DFT results

Q: What does GGA-PBEsol give for random substitution of ruthenium by fluorine in cubic ruthenium aluminide (RuAl) [Pm-3m, No. 221] (2.8 defects per 100 lattice sites, i.e. 6% of the Ru sublattice) (remark: many defects may have changed form on relaxing)?
A: The shortest distance from F to the nearest F is 2.30 Å, the shortest distance from F to the nearest Ru is 2.33 Å, the shortest distance from F to the nearest Al is 1.90 Å, the shortest distance from Ru to the nearest Ru is 2.84 Å, the shortest distance from Ru to the nearest Al is 2.50 Å and the shortest distance from Al to the nearest Al is 2.79 Å.